Simulation summary

ZnSbI [Cmcm], atomically thin sheet, 2 monolayers by TASK → calculated VBM–CBM gap 1.4 eV